Zr5Sb4 (No. 193) by r2SCAN meta-GGA -> mean atoms-in-molecules (AIM) basin volume for Zr 16.8 Å³, mean atoms-in-molecules (AIM) basin volume for Sb 29.0 Å³
EuAcCl4 (C2/c) by r2SCAN+rVV10 -> calculated band gap with SOC 0.00 eV
Rb2Ag2ThS4 (No. 12) by r2SCAN+rVV10 -> mh* along b 0.46 m_e, hole effective mass along the a axis 3.1 m_e
FePtO4 (No. 65) by r2SCAN+U -> formation energy from the elements -1.05 eV/atom
Sc3Ag3Sb4 (No. 220) by r2SCAN meta-GGA -> Bader partial charge averaged over Sc sites 1.60 e, Bader partial charge averaged over Ag sites -0.76 e, Bader partial charge averaged over Sb sites -0.63 e
KHfON (No. 29) by r2SCAN shifted to the HSE06 gap -> refractive index at 589 nm for light polarized along a 1.96, real part of the refractive index for E ∥ b at 589 nm 1.94, refractive index at 589 nm for light polarized along c 1.99
Mg2GeO4 (No. 70) by HSE06 hybrid DFT -> calculated smallest valence-to-conduction band separation at the same k-point 5.02 eV, calculated band gap with SOC 4.99 eV; vs expt.: Mg2GeO4 (spinel, Fd-3m): optical gap = 5.1 eV (film, spectroscopic ellipsometry)
EuOsRhSi2 (I-4m2) by r2SCAN meta-GGA -> position of the reflectivity dip 500 nm, reflectivity at the bottom of the spectral dip 43 %
Rh3IrPt4 (No. 139) by r2SCAN meta-GGA -> CIELAB lightness 91, a* 0.00, yellowness (b*) 2, CIELAB chroma 2
NbRhAs2 (No. 62) by r2SCAN meta-GGA -> mean atoms-in-molecules (AIM) basin volume for Nb 13.7 Å³, mean atoms-in-molecules (AIM) basin volume for Rh 16.1 Å³, mean atoms-in-molecules (AIM) basin volume for As 17.7 Å³
Cr4Rh4Ir5 (No. 87) by r2SCAN meta-GGA -> Bader partial charge averaged over Cr sites 1.00 e, Bader partial charge averaged over Rh sites -0.31 e, Bader partial charge averaged over Ir sites -0.55 e
C2H12F6N2Si (No. 58) by r2SCAN+rVV10 -> Bader partial charge averaged over N sites -1.15 e, Bader partial charge averaged over H sites 0.29 e, Bader partial charge averaged over Si sites 3.41 e, Bader partial charge averaged over C sites 0.29 e, Bader partial charge averaged over F sites -0.87 e
MgZr2In2 (No. 127) by r2SCAN meta-GGA -> Im ε_inter at ħω = 3 eV 11, Im ε_inter at ħω = 5 eV 10
BaMgCu (No. 189) by r2SCAN meta-GGA -> Ba-5d N(EF) per eV per Ba atom 1.24, Cu-3d N(EF) per eV per Cu atom 0.058
KGaUCl6 (No. 163) by r2SCAN+U -> cell volume per atom 33.7 Å³ per atom
V2RhPd2 (No. 139) by r2SCAN + spin-orbit coupling -> mL(V) with spins along the c direction -0.008 μB, m_orb(V) for M ∥ [110] -0.006 μB
Nb3Rh2Ir (No. 123) by r2SCAN meta-GGA -> Re εr at 633 nm wavelength 6.2, ε″(633 nm) 32
CuCoS2 (R-3m) by r2SCAN shifted to the HSE06 gap -> refractive index in the long-wavelength limit 3.15, ε∞ 9.91, RI at 589 nm 3.67, Δn(λ → ∞) 0.003, Δn at 589 nm 0.009, direct absorption onset at α = 1 μm⁻¹ 2.53 eV
YbPdGa (No. 62) by r2SCAN meta-GGA -> cell volume per atom 19.4 Å³ per atom
Hf3Rh4Ge2Si2 (Immm) by r2SCAN meta-GGA -> Hf-5d N(EF) per eV per Hf atom 0.54, Rh-4d N(EF) per eV per Rh atom 0.46, Ge-4s N(EF) per eV per Ge atom 0.012, Ge-4p N(EF) per eV per Ge atom 0.24, Si-3p N(EF) per eV per Si atom 0.23
Ba2CaMg3Sn4 (P-4m2) by r2SCAN meta-GGA -> Re εr at 633 nm wavelength 7.9, ε″(633 nm) 18
ScCoRuP2 (I-4m2) by r2SCAN meta-GGA -> absorption cross section per unit volume of a small sphere in water from 400 to 700 nm 16 μm²/μm³, absorption cross section per unit volume of a small sphere in water from 700 to 1350 nm 5.6 μm²/μm³
NbCr4Sn (No. 216) by r2SCAN meta-GGA -> bare intraband plasma frequency ħω_p 4.38 eV, first (lowest) plasmon energy 19.38 eV, fraction of incident sunlight absorbed by an opaque specimen 37 %, visible transmittance T_vis at a film thickness of 10 nm 12 %, interband ε2 averaged over 800–2500 nm 41
EuSiTeO6 (No. 149) by r2SCAN meta-GGA -> abs(m_spin) on Eu (SOC) 6.60 μB